DFT results

HSE06-D3(BJ)//r2SCAN+rVV10 run on hydroxylated (101) surface of α-cristobalite SiO2, 4.9 OH nm⁻², all single silanols, reaction O-WCl4* + N2H4 → O-WCl3(NHNH2)* + HCl (co-reactant's ligand exchange; following O-H* + WCl5 → O-WCl4* + HCl; the grafted W is bonded to one O and one OH of the surface), cell cross-section 1.63 nm² parallel to the surface (remark: not checked against measurements) finished: adsorption energy before reaction (negative if bound) = -1.80 eV, reaction energy (from the separated reactants to the separated products, at the best site found) = -0.43 eV